- Sn₃Si₄Ge₇ (R3m): PBEsol theoretical occupied-unoccupied gap 0.000 eV
- ordered Ge₀.₇₅Si₀.₂₅ (P6₃mc): PBE (remark: doubtful: it includes the strain energy of another functional's geometry) heat of formation 0.0 eV atom⁻¹